Computed values

Compound, Space group, Functional, Result, measured
NaTlAg2Cl6, R3, r2SCAN+rVV10 shifted to the HSE06 gap, ordinary refractive index at 589 nm 2.13; index of refraction along c at a wavelength of 589 nm 2.08, -
RbKAu2F8, I-4, r2SCAN shifted to the HSE06 gap, ordinary refractive index at 589 nm 1.69; index of refraction along c at a wavelength of 589 nm 1.47, -
MgSn(BO3)2, R-3, r2SCAN shifted to the HSE06 gap, ordinary refractive index at 589 nm 1.79; index of refraction along c at a wavelength of 589 nm 1.70, -
Cu2ZrS3, C2/m, r2SCAN shifted to the HSE06 gap, refractive index at 589 nm for light polarized at 31° to a 3.28; nb(589 nm) 3.42; 589 nm refractive index for polarization 37° off the c-axis 3.66, -
RbIrCdH6, P312, r2SCAN shifted to the HSE06 gap + spin-orbit coupling, ordinary refractive index at 589 nm 2.01; index of refraction along c at a wavelength of 589 nm 1.84, -
C15H16Cl2N2Pd, P-1, r2SCAN+rVV10 shifted to the HSE06 gap, refractive index at 589 nm for light polarized at 39° to a 1.73; 589 nm refractive index for polarization 55° off the c-axis 2.09; 589 nm refractive index for polarization 51° off the c-axis 2.26, -
Cs3(B12H12)I, R-3m, r2SCAN shifted to the HSE06 gap, ordinary refractive index at 589 nm 1.80; index of refraction along c at a wavelength of 589 nm 1.79, -
TlCaBrCl2, Cmcm, r2SCAN shifted to the HSE06 gap + spin-orbit coupling, "n (E ∥ a, λ = 589 nm) 1.98; nb(589 nm) 2.02; index of refraction along c at a wavelength of 589 nm 1.96", -
NaLi2VSe4, I-42m, r2SCAN+rVV10 shifted to the HSE06 gap, ordinary refractive index at 589 nm 3.15; index of refraction along c at a wavelength of 589 nm 3.33, -
Cd2GeSe4, I-4, r2SCAN+rVV10 shifted to the HSE06 gap, ordinary refractive index at 589 nm 2.98; index of refraction along c at a wavelength of 589 nm 3.04, -
Ba3SrSi2, Pmc21, r2SCAN shifted to the HSE06 gap, "n (E ∥ a, λ = 589 nm) 3.45; nb(589 nm) 3.59; index of refraction along c at a wavelength of 589 nm 4.06", -
RbB5O6(OH)4·2H2O, Aea2, r2SCAN+rVV10 shifted to the HSE06 gap, "n (E ∥ a, λ = 589 nm) 1.50; nb(589 nm) 1.46; index of refraction along c at a wavelength of 589 nm 1.45", -
C5H5N5, P21/c, r2SCAN+rVV10 shifted to the HSE06 gap, "n(589 nm, E ⊥ ab) 1.59; n (E ∥ a, λ = 589 nm) 1.88; nb(589 nm) 1.90", -
Cs2KCd2Cl7, I4/mmm, r2SCAN+rVV10 shifted to the HSE06 gap, ordinary refractive index at 589 nm 1.74; index of refraction along c at a wavelength of 589 nm 1.75, -
Ag3TaF8, C2/c, r2SCAN shifted to the HSE06 gap, nb(589 nm) 1.69; 589 nm refractive index for polarization 56° off the c-axis 1.70; refractive index at 589 nm for light polarized at 29° to a 1.71, -
InGeF5, Immm, r2SCAN shifted to the HSE06 gap, "n (E ∥ a, λ = 589 nm) 1.63; nb(589 nm) 1.60; index of refraction along c at a wavelength of 589 nm 1.65", -
ZnInGaTeSe3, P1, r2SCAN+rVV10 shifted to the HSE06 gap, refractive index at 589 nm for light polarized at 55° to a 2.96; real part of the refractive index at 589 nm with the electric field 32° off the b axis 3.03; 589 nm refractive index for polarization 17° off the c-axis 3.07, -
K2MoI4O14, C2/c, r2SCAN shifted to the HSE06 gap, nb(589 nm) 1.95; 589 nm refractive index for polarization 13° off the c-axis 2.05; refractive index at 589 nm for light polarized at 26° to a 2.11, -
Ca2PdF6, P42/mnm, r2SCAN shifted to the HSE06 gap, ordinary refractive index at 589 nm 1.50; index of refraction along c at a wavelength of 589 nm 1.53, -
K2PbI2F2, I4/mmm, r2SCAN shifted to the HSE06 gap + spin-orbit coupling, ordinary refractive index at 589 nm 1.86; index of refraction along c at a wavelength of 589 nm 2.32, -
chalcopyrite CuGaS2, I-42d, r2SCAN shifted to the HSE06 gap, ordinary refractive index at 589 nm 2.81; index of refraction along c at a wavelength of 589 nm 2.83, "refractive index 2.4429 (at 10000 nm, in the basal plane), refractive index 2.4201 (single crystal, at 10600 nm, along c)"
tetragonal PbTiO3, -, r2SCAN shifted to the HSE06 gap, ordinary refractive index at 589 nm 2.46; index of refraction along c at a wavelength of 589 nm 2.47, "refractive index 2.5715 (tetragonal, in the basal plane, 293 K), refractive index 2.7744 (at 488 nm, along c, 298 K)"
Ag3ReBr7, Cm, r2SCAN+rVV10 shifted to the HSE06 gap, 589 nm refractive index for polarization 22° off the c-axis 2.37; real part of the refractive index at 589 nm with the electric field 56° off the b axis 2.41; real part of the refractive index at 589 nm with the electric field 37° off the b axis 2.42, -
HgIn2Se3S, P1, r2SCAN+rVV10 shifted to the HSE06 gap, refractive index at 589 nm for light polarized at 39° to a 2.95; real part of the refractive index at 589 nm with the electric field 33° off the b axis 2.96; 589 nm refractive index for polarization 16° off the c-axis 3.02, -